DFT results

| Crystal | Symmetry | System | Method | Remark | Result |
|---|---|---|---|---|---|
| interstitial of S within the atomic layer of unsupported monolayer 2H-WSSe (Janus) | - | - | dielectric-dependent range-separated hybrid r²SCAN | a charge is only barely stable | stable charge state at midgap Fermi level 0.00 e; highest stable charge state 1 e; minimum stable defect charge q_min -1 e |
| wurtzite-type AlN with yttrium on 8.33% of the cation sites, filling adjoining basal planes sequentially | - | relaxed lattice, Al₄₄Y₄N₄₈ simulation cell | r²SCAN+rVV10 | - | average Bader charge of Al 2.50 e; average Bader charge of Y 1.92 e; average Bader charge of N -2.45 e |
| aminated monoclinic HfO2(001), with 3.8 bridging NH2 and 3.8 bridging OH per nm², after adsorbing 7.6 HCl per nm² | - | 1.05 nm² cell | r²SCAN+rVV10 | a rebuilt layer, which a real surface needn't reach; from a provisional projection; the starting surface has a lower form | ICOHP_avg,before of retained O–Hf back bonds for surface O that ends up bonded to 1 added H -6.40 eV; mean ICOHP of the intact O–Hf back bonds after modification, for surface O bonded to 1 added H -4.27 eV |
| subsurface interstitial H under the Ni-terminated δ-Ni2Si(100) surface | - | axes b < a < c, 1.9 H atoms/nm², most stable site 2.15 to 4.3 Å deep | r²SCAN+rVV10 on rescaled rev-vdW-DF2 geometries | the same calculation in rev-vdW-DF2 missed its lab check on pure metals | energy referenced to hydrogen adsorbed on the surface 1.24 eV |
| wurtzite BeO | P6₃mc | substitutional Sb impurity at the Be site (Sb_Be) | DD-RSH-CAM | the host's gap may be too wide | charge-state transition level (+/0) referenced to the VBM 7.26 eV; charge-state transition level (+/0) under the CBM 4.41 eV; charge-state transition level (0/-) referenced to the VBM 7.85 eV; charge-state transition level (0/-) under the CBM 3.83 eV |
| a bilayer of GaSe-type Ga2SSe (Se-Ga-Ga-S from the bottom) on H-MoTe2 in AbA AccA stacking | - | sites lettered from the bottom, anions in capitals, strained to a common lattice | HSE06-D3(BJ) on r²SCAN+rVV10 geometries | not checked against measurements; sensitive to the layer spacing, which this method didn't relax | energy relative to AbA BaaB stacking 129.12 meV per unit cell |
| HfZrO4 | Pc | C on O's site next to a vacancy of O, polar orthorhombic phase, Hf and Zr in alternate (001) planes, charge +1, spin 1/2, on the O site with 2 Hf and 2 Zr at a mean 2.19 Å and the O site with 2 Hf and 2 Zr at a mean 2.19 Å, about C1 symmetry, nucleus: Zr with 6 O at 2.06 to 2.37 Å and 1 C at 2.45 Å, 2.45 Å from the atom with the most spin | DD-PBE0 on HSE06 geometries | this charge is never the stable one; the isotropic part is numerically unsure by about 3 MHz; the isotropic part lacks core polarization | isotropic hyperfine parameter a for zirconium-91 -20.0 MHz |
| B-doped wurtzite Al₀.₆₇Sc₀.₃₃N with B on 2.08% of cation sites | - | zero stress, one Al₃₁Sc₁₆BN₄₈ SQS supercell, coherent switching path through the planar layered-hexagonal structure | DFT (LDA) | - | switched charge density along c divided by two (P_s) 107.6 μC cm⁻² |